Calculated properties

Mobile electrons in monoclinic Cd5ZnO6 [C2/m] was studied in r2SCAN + SOC (remark: The undoped crystal's own electrons and holes change the coefficient by 10 μV/K or more up to 10¹⁸ per cm³ at 300 K, up to 10¹⁹ at 600 K and up to 10¹⁹ at 900 K, and the second set's often at heavier doping and lower temperature too. Those values hang on the gap, and on giving electrons and holes the same relaxation time. r2SCAN usually makes a gap too narrow. HSE06 gives these bands a gap of 1.02 eV), where its highest power factor normalised by the relaxation time at 600 K with a Seebeck coefficient of magnitude no less than 100 microvolts per K equals 3.8 ×10¹⁰ W/(m K² s).
Electrons in Mg3MoO6 [R3] was studied in r2SCAN + SOC, where its largest ratio of power factor to scattering time at 300 K equals 19 ×10¹⁰ W/(m K² s), its largest ratio of power factor to scattering time at 600 K equals 26 ×10¹⁰ W/(m K² s) and its largest ratio of power factor to scattering time at 900 K equals 25 ×10¹⁰ W/(m K² s).